amorphous InGaZnO4 (a-InGaZnO4), Ga atom (neighbours O at 1.82, 1.88 and 1.90 Å; nearest metal Zn at 2.80 Å; 3.0 Å from the defect) with the most spin in its sphere at an O vacancy holding one H (charge 0; as H on metal; the missing O was bonded to 2 Ga and 1 Zn; nearest metals Ga at 1.9 Å, Zn at 2.5 Å, Ga at 2.9 Å, Ga at 3.0 Å and In at 3.6 Å)
functional: LAK on r2SCAN geometries
remark: not checked against measurements; a learned potential made the glass; the isotropic part lacks core polarization; this form is never the stable one in HSE06
A_iso(⁶⁹Ga): 2261 MHz
⁶⁹Ga principal hyperfine coupling (smallest in magnitude): 2180 MHz
⁶⁹Ga hyperfine principal value (intermediate in magnitude): 2183 MHz
gallium-69 principal hyperfine parameter A of largest magnitude: 2421 MHz

monoclinic HfO2 in P21/c, interstitial Au, net spin 0 μB at charge +3 and 1 μB at charge +2
functional: DD-r2SCAN + one-dimensional multiphonon theory with HSE06 coupling
remark: one charge is never the lowest (negative U); the host also self-traps holes; the repulsion is overstated; such values missed their lab check badly, and real capture can be far faster
direct multiphonon-emission cross section for valence-band hole capture at 300 K, q = +2: 1.4e-23 cm²